First-principles data

| compound | case | theory | remark | result |
|---|---|---|---|---|
| gaseous TaF2 | name: tantalum difluoride | binary-encounter-Bethe (BEB) theory on Hartree-Fock orbitals with an ωB97M-V threshold | not checked against measurements; a ground state's spin is unsure | k_ion (Maxwellian electrons, kBT = 2 eV) 4.2e-16 m³/s; k_ion (Maxwellian electrons, kBT = 3 eV) 2.4e-15 m³/s |
| gaseous guan | name: the neutral radical of the N,N'-diisopropyl-2-dimethylamidoguanidinato ligand | binary-encounter-Bethe (BEB) theory on G0W0 levels//ωB97X-D3(BJ) | not checked against measurements | k_ion (Maxwellian electrons, kBT = 2 eV) 7.8e-16 m³/s; k_ion (Maxwellian electrons, kBT = 3 eV) 6.2e-15 m³/s; k_ion (Maxwellian electrons, kBT = 5 eV) 4.1e-14 m³/s; k_ion (Maxwellian electrons, kBT = 10 eV) 2.2e-13 m³/s |
| gaseous RuBr(CO)2 | name: bromodicarbonylruthenium | binary-encounter-Bethe (BEB) theory on G0W0 levels//ωB97X-D3(BJ) | not checked against measurements | k_ion (Maxwellian electrons, kBT = 2 eV) 5.5e-16 m³/s; k_ion (Maxwellian electrons, kBT = 3 eV) 4.1e-15 m³/s; k_ion (Maxwellian electrons, kBT = 5 eV) 2.4e-14 m³/s; k_ion (Maxwellian electrons, kBT = 10 eV) 1.1e-13 m³/s |
| gaseous Al(NMe2) | name: (dimethylamido)aluminium | binary-encounter-Bethe (BEB) theory on G0W0 levels//ωB97X-D3(BJ) | not checked against measurements | k_ion (Maxwellian electrons, kBT = 2 eV) 8.3e-16 m³/s; k_ion (Maxwellian electrons, kBT = 3 eV) 4.9e-15 m³/s; k_ion (Maxwellian electrons, kBT = 5 eV) 2.4e-14 m³/s; k_ion (Maxwellian electrons, kBT = 10 eV) 1e-13 m³/s |
| gaseous In(O2CH)3 | name: tris(formato)indium | binary-encounter-Bethe (BEB) theory on G0W0 levels//ωB97X-D3(BJ) | not checked against measurements | k_ion (Maxwellian electrons, kBT = 2 eV) 1.7e-16 m³/s; k_ion (Maxwellian electrons, kBT = 3 eV) 1.9e-15 m³/s; k_ion (Maxwellian electrons, kBT = 5 eV) 1.6e-14 m³/s; k_ion (Maxwellian electrons, kBT = 10 eV) 9.8e-14 m³/s |
| gaseous Zn(OtBu) | name: (tert-butoxo)zinc | binary-encounter-Bethe (BEB) theory on G0W0 levels//ωB97X-D3(BJ) | not checked against measurements | k_ion (Maxwellian electrons, kBT = 2 eV) 5e-16 m³/s; k_ion (Maxwellian electrons, kBT = 3 eV) 3.6e-15 m³/s; k_ion (Maxwellian electrons, kBT = 5 eV) 2.2e-14 m³/s; k_ion (Maxwellian electrons, kBT = 10 eV) 1.1e-13 m³/s |
| gaseous XeF2 | name: xenon difluoride | binary-encounter-Bethe (BEB) theory on G0W0 levels//ωB97X-D3(BJ) | not checked against measurements | k_ion (Maxwellian electrons, kBT = 2 eV) 4.6e-17 m³/s; k_ion (Maxwellian electrons, kBT = 3 eV) 5.9e-16 m³/s; k_ion (Maxwellian electrons, kBT = 5 eV) 5.4e-15 m³/s; k_ion (Maxwellian electrons, kBT = 10 eV) 3.6e-14 m³/s |
| gaseous Mo(C6H6)(CO) | name: (benzene)(carbonyl)molybdenum | binary-encounter-Bethe (BEB) theory on G0W0 levels//ωB97X-D3(BJ) | not checked against measurements | k_ion (Maxwellian electrons, kBT = 2 eV) 2.9e-15 m³/s; k_ion (Maxwellian electrons, kBT = 3 eV) 1.3e-14 m³/s; k_ion (Maxwellian electrons, kBT = 5 eV) 5.7e-14 m³/s; k_ion (Maxwellian electrons, kBT = 10 eV) 2.2e-13 m³/s |
| gaseous Mn(CF3)(CO)5 | name: pentacarbonyl(trifluoromethyl)manganese | binary-encounter-Bethe (BEB) theory on Hartree-Fock orbitals with an ωB97M-V threshold | not checked against measurements; its ionization threshold is unsure | k_ion (Maxwellian electrons, kBT = 2 eV) 2e-16 m³/s; k_ion (Maxwellian electrons, kBT = 3 eV) 1.6e-15 m³/s; k_ion (Maxwellian electrons, kBT = 5 eV) 1.2e-14 m³/s; k_ion (Maxwellian electrons, kBT = 10 eV) 8.5e-14 m³/s |
| gaseous WMe3 | name: trimethyltungsten | binary-encounter-Bethe (BEB) theory on Hartree-Fock orbitals with an ωB97M-V threshold | not checked against measurements | k_ion (Maxwellian electrons, kBT = 2 eV) 9.3e-16 m³/s; k_ion (Maxwellian electrons, kBT = 3 eV) 5.3e-15 m³/s |
| gaseous MoO3 | name: molybdenum trioxide | binary-encounter-Bethe (BEB) theory on Hartree-Fock orbitals with an ωB97M-V threshold | not checked against measurements | k_ion (Maxwellian electrons, kBT = 2 eV) 8.4e-17 m³/s; k_ion (Maxwellian electrons, kBT = 3 eV) 9e-16 m³/s; k_ion (Maxwellian electrons, kBT = 5 eV) 7.3e-15 m³/s |
| gaseous TaOI | name: iodooxotantalum | binary-encounter-Bethe (BEB) theory on G0W0 levels//ωB97X-D3(BJ) | not checked against measurements; a ground state's spin is unsure | k_ion (Maxwellian electrons, kBT = 2 eV) 8e-16 m³/s; k_ion (Maxwellian electrons, kBT = 3 eV) 5.1e-15 m³/s; k_ion (Maxwellian electrons, kBT = 5 eV) 2.7e-14 m³/s; k_ion (Maxwellian electrons, kBT = 10 eV) 1.1e-13 m³/s |
| gaseous Fe(cod) | name: (1,5-cyclooctadiene)iron | binary-encounter-Bethe (BEB) theory on G0W0 levels//ωB97X-D3(BJ) | not checked against measurements; spin-contaminated | k_ion (Maxwellian electrons, kBT = 2 eV) 1.9e-15 m³/s; k_ion (Maxwellian electrons, kBT = 3 eV) 9.8e-15 m³/s; k_ion (Maxwellian electrons, kBT = 5 eV) 4.8e-14 m³/s; k_ion (Maxwellian electrons, kBT = 10 eV) 2.1e-13 m³/s |
| gaseous Si(OMe)4 | name: tetramethoxysilane | binary-encounter-Bethe (BEB) theory on G0W0 levels//ωB97X-D3(BJ) | not checked against measurements | k_ion (Maxwellian electrons, kBT = 2 eV) 2.9e-16 m³/s; k_ion (Maxwellian electrons, kBT = 3 eV) 2.9e-15 m³/s; k_ion (Maxwellian electrons, kBT = 5 eV) 2.2e-14 m³/s; k_ion (Maxwellian electrons, kBT = 10 eV) 1.3e-13 m³/s |
| gaseous ZnEt(SMe) | name: ethyl(methanethiolato)zinc | binary-encounter-Bethe (BEB) theory on G0W0 levels//ωB97X-D3(BJ) | not checked against measurements | k_ion (Maxwellian electrons, kBT = 2 eV) 6.4e-16 m³/s; k_ion (Maxwellian electrons, kBT = 3 eV) 4.5e-15 m³/s; k_ion (Maxwellian electrons, kBT = 5 eV) 2.6e-14 m³/s; k_ion (Maxwellian electrons, kBT = 10 eV) 1.2e-13 m³/s |
| gaseous TiCl2(NH2) | name: amidodichlorotitanium | binary-encounter-Bethe (BEB) theory on G0W0 levels//ωB97X-D3(BJ) | not checked against measurements | k_ion (Maxwellian electrons, kBT = 2 eV) 3.2e-16 m³/s; k_ion (Maxwellian electrons, kBT = 3 eV) 2.8e-15 m³/s; k_ion (Maxwellian electrons, kBT = 5 eV) 1.9e-14 m³/s; k_ion (Maxwellian electrons, kBT = 10 eV) 9.6e-14 m³/s |